Computed values

With PET-OMAD-S (machine-learned potential), we obtain for Ga3In2S2 [R-3m] a shear modulus (Hill average) of 10.09 GPa, a Young's modulus (Hill average) of 28.58 GPa, an elastic constant C11 of 63.59 GPa, an elastic constant C12 of 56.69 GPa, an elastic constant C13 of 41.56 GPa and an elastic constant C33 of 111.8 GPa. Calculations on PoTe3Se8 [P2/m, no. 10] with vdW-DF2 yield a shear modulus (Hill average) of 11.09 GPa, a Young's modulus (Hill average) of 28.85 GPa, a highest zone-centre vibration of the computed cell of 186.1 cm⁻¹, an energy of mixing from TeSe2 and PoSe2 in the R-3m structure of 1.362 meV/atom and a Poisson's ratio (Hill average) of 0.301. With PET-OMat-S (machine-learned potential), we obtain for TaIrSi [F-43m] a shear modulus (Hill average) of 74.82 GPa, a Young's modulus (Hill average) of 200.2 GPa, an elastic constant C11 of 285.0 GPa, an elastic constant C12 of 165.5 GPa, an elastic constant C44 of 86.95 GPa and a Poisson's ratio (Hill average) of 0.338. Calculations on Ti2Zn2InGa [P-6m2] with PET-OMAD-S (machine-learned potential) yield a shear modulus (Hill average) of 62.11 GPa, a Young's modulus (Hill average) of 156.4 GPa, an elastic constant C11 of 197.5 GPa, an elastic constant C12 of 91.12 GPa, an elastic constant C13 of 59.47 GPa and an elastic constant C33 of 167.8 GPa.